Simulation summary

At the DFT-r2SCAN level, the (Y_Hf + W_Hf) complex in monoclinic HfO₂ (ground-state configuration in each charge state) (remark: not checked against measurements) shows a lowest principal value of the elastic dipole (positive if it expands the crystal) (charge +1, Fermi level at the valence band top) of -0.8 eV, a middle principal value of the elastic dipole (positive if it expands the crystal) (charge +1, Fermi level at the valence band top) of 2.6 eV and a highest principal value of the elastic dipole (positive if it expands the crystal) (charge +1, Fermi level at the valence band top) of 4.8 eV.

According to r2SCAN+rVV10, the band of the bend of CH bonded to two C and Hf (mixed with the C-C stretch of CH bonded to two C and Hf; the highest in wavenumber of 6 such; 4 modes per cell) at the reacting site before the step O-Hf(C5H5)2Cl* + H2O → O-Hf(C5H5)2(OH)* + HCl (earlier: HfCp2Cl2 binds at O-H and loses Cl as HCl) on α-cristobalite SiO2(101) with 4.9 single silanols per nm² (1.6 nm² cell) (remark: such values missed their lab check in r2SCAN+rVV10) has a harmonic wavenumber of the band's lowest mode of 1461 cm-1 and a harmonic wavenumber of the band's highest mode of 1477 cm-1.